Calculated properties

[HSE] 4H-SiC (P63mc), Se on C's site, in its lowest form at each charge (remark: not checked against measurements): (0/+1) defect level above the top of the valence band = 2.70 eV, dε(+1/0)/dP, referenced to the VBM = 5 meV/GPa, linear pressure coefficient of E_CBM − ε(+1/0) = -3 meV/GPa